DFT results

With r²SCAN, we obtain for ScZrCoZn in P4mm a lowest optical phonon frequency at Γ (imaginary shown as negative) of 137.8 cm-1.